Computed values

W-for-Te substitution in a freestanding 2H-phase WTe2 monolayer by hybrid DFT (HSE06) (remark: such sites, shapes and spins missed their lab check) → net spin moment (charge +1) 1 μB, net spin moment (charge 0) 0.0 μB, net spin moment (charge -1) 1 μB
gallium vacancy in the vicinity of the interface between a pseudomorphic Al0.5Ga0.5N layer and GaN(0001), 6.0 Å into the Al0.5Ga0.5N from interface 2, the N face, (000-1), of GaN against Al0.5Ga0.5N, at a site bonded to 4 N by hybrid DFT (HSE06) (remark: one site in one model; the defect moves or rebonds away from this site) → net spin moment (charge state +2) 1 μB, shortest distance across the vacancy, N-N (charge state +2) 1.43 Å, largest Hirshfeld spin of one atom, on N (charge state +2) 0.59 μB
interstitial hydrogen near the interface between amorphous Al2O3 and the underlying amorphous SiO2, 3.5 Å into the amorphous SiO2 from interface 2, bonded to 1 O at charge +1, bonded to 2 Al at charge -1 by hybrid DFT (HSE06) (remark: one site in one model; its depth differs with its charge) → net spin moment (charge state -1) 0.00 μB, length of the H atom's shortest bond, to Al (charge state -1) 1.675 Å, intrinsic atomic orbital (IAO) charge of the H atom (charge state -1) -0.30 e
H_i near the interface of Al0.25Ga0.75N grown pseudomorphically on GaN(0001), 2.7 Å into the GaN from interface 1, the Ga face, (0001), of GaN against Al0.25Ga0.75N, bonded to 1 N at charge +1, bonded to 3 Ga at charge -1 by hybrid DFT (HSE06) (remark: one site in one model; its depth differs with its charge) → net spin moment (charge state +1) 0.00 μB, length of the H atom's shortest bond, to N (charge state +1) 1.005 Å, intrinsic atomic orbital (IAO) charge of the H atom (charge state +1) 0.24 e
interstitial H near the interface of SiO2 on the polar faces of 4H-SiC, 1.6 Å into the amorphous SiO2 from interface 1, the Si face, (0001), of 4H-SiC against SiO2, bonded to 1 O at charge +1, bonded to 1 Si at charge -1 by hybrid DFT (HSE06) (remark: one site in one model) → net spin moment (charge state +1) 0.00 μB, length of the H atom's shortest bond, to O (charge state +1) 1.012 Å, intrinsic atomic orbital (IAO) charge of the H atom (charge state +1) 0.41 e
V_In + H near the interface of a-Al2O3 on a-In3GaZn2O8, 2.3 Å into the amorphous In3GaZn2O8 from interface 1 by hybrid DFT (HSE06) (remark: one site in one model) → net spin moment (charge state -1) 1 μB, length of the H atom's shortest bond, to O (charge state -1) 0.974 Å, intrinsic atomic orbital (IAO) charge of the H atom (charge state -1) 0.38 e, largest Hirshfeld spin of one atom, on O (charge state -1) 0.50 μB
N dangling bond (backed by two Si) near the interface of Si3N4 on Si(111), 3.1 Å into the amorphous Si3N4 from interface 2 by hybrid DFT (HSE06) (remark: one site in one model) → net spin moment (charge state -1) 0.00 μB, length of the N atom's shortest bond, to Si (charge state -1) 1.75 Å, intrinsic atomic orbital (IAO) charge of the N atom (charge state -1) -1.11 e
Br-for-Te substitution in a freestanding 2H-phase MoTe2 monolayer by hybrid DFT (HSE06) (remark: the spin is unsure; may be a broken-symmetry spin state; such sites, shapes and spins missed their lab check) → net spin moment (charge -1) 2 μB
interstitial O near the interface of amorphous SiO2 on amorphous InGaZnO4, 3.0 Å into the amorphous InGaZnO4 from interface 2, bonded to 1 In + 1 O at charge +1, bonded to 3 In at charge -2 by hybrid DFT (HSE06) (remark: one site in one model) → net spin moment (charge state -1) 1 μB, length of the O atom's shortest bond, to In (charge state -1) 2.155 Å, intrinsic atomic orbital (IAO) charge of the O atom (charge state -1) -0.53 e, largest Hirshfeld spin of one atom, on O (charge state -1) 0.75 μB
Si dangling bond (backed by three O) with added NH2 near the interface of SiO2 on Si(001), 3.1 Å into the amorphous SiO2 from interface 1 by hybrid DFT (HSE06) (remark: one site in one model) → net spin moment (charge state 0) 0.00 μB
Cu adatom on free-standing monolayer InSe by hybrid DFT (HSE06) (remark: the same atoms are lower as another defect; such sites, shapes and spins missed their lab check) → net spin moment (charge +1) 0.0 μB, distance from the Cu atom to its nearest neighbour, Se (charge +1) 2.40 Å, height of the Cu atom above the sheet's outer atomic plane (charge +1) 0.43 Å, Bader charge of the Cu atom (charge +1) 0.38 e, net spin moment (charge 0) 1 μB, distance from the Cu atom to its nearest neighbour, Se (charge 0) 2.32 Å
an adatom of W on free-standing monolayer WSi2N4 by hybrid DFT (HSE06) (remark: such sites, shapes and spins missed their lab check) → net spin moment (charge +1) 5 μB, net spin moment (charge 0) 6 μB, net spin moment (charge -1) 5 μB
missing O atom with 2 H atoms added, near the boundary of amorphous HfO2 on amorphous InGa3Zn2O8, 2.5 Å into the amorphous InGa3Zn2O8 from interface 1 by hybrid DFT (HSE06) (remark: one site in one model; the passivant doesn't stay bonded at the defect) → net spin moment (charge state +4) 0.00 μB
Ti_i (intralayer) in free-standing monolayer 1T-HfS2 by hybrid DFT (HSE06) (remark: the same atoms are lower as another defect; such sites, shapes and spins missed their lab check) → net spin moment (charge +2) 0.0 μB, distance from the Ti atom to its nearest neighbour, S (charge +2) 2.30 Å, Bader charge of the Ti atom (charge +2) 1.55 e, net spin moment (charge +1) 1 μB, distance from the Ti atom to its nearest neighbour, S (charge +1) 2.35 Å, Bader charge of the Ti atom (charge +1) 1.43 e
Ge_BV_N centre in freestanding single-layer hexagonal BN by hybrid DFT (HSE06) (remark: such sites, shapes and spins missed their lab check) → net spin moment (charge 0) 0.0 μB, distance from the Ge atom to its nearest neighbour, N (charge 0) 1.88 Å, Bader charge of the Ge atom (charge 0) 1.08 e, net spin moment (charge -1) 1 μB, distance from the Ge atom to its nearest neighbour, N (charge -1) 1.92 Å, Bader charge of the Ge atom (charge -1) 0.88 e
O vacancy near the interface of HfO2/SiO2 on Si(001), 1.3 Å into the amorphous SiO2 from interface 4, the lower (001) face of Si against SiO2, at a site bonded to 2 Si by hybrid DFT (HSE06) (remark: one site in one model) → net spin moment (charge state 0) 0.00 μB, shortest distance across the vacancy, Si-Si (charge state 0) 2.56 Å